Calculated properties

formula & symmetry & case & functional & workfunction [eV] \\
\hline
Sc$_{6}$Zn$_{5}$Sn (010) surface & Cmmm & outermost layer Zn, subsurface Sc$_{2}$Zn & r²SCAN & 3.90 \\